compound & case & theory & remark & result \\
\hline
polar orthorhombic (Pca21) ZrO$_{2}$ with Ca on 3.12% of the cation sites and compensating vacancies on 1.56% of the O sites & polar-phase (001) in-plane lattice, ε$_{∥}$ = 0%, this phase in its lowest-energy epitaxial orientation, single quasirandom Zr$_{31}$CaO$_{63}$ supercell & HSE06 on r2SCAN+rVV10 geometries & not checked against measurements & energy relative to the polar Pca21 film 0.0 meV per formula unit \\
diamond-cubic Ge & gold on a lattice site, μ$_{tot}$(q = +1) = 0 μB, μ$_{tot}$(q = 0) = 1 μB & DD-r2SCAN + one-dimensional multiphonon theory with HSE06 coupling & the spin is unsure; the carrier changes its orbital on the way; depends on the cell's size; such values missed their lab check badly, and real capture can be far faster & direct multiphonon capture cross-section at 300 K (hole capture at charge 0) 3.1e-14 cm² \\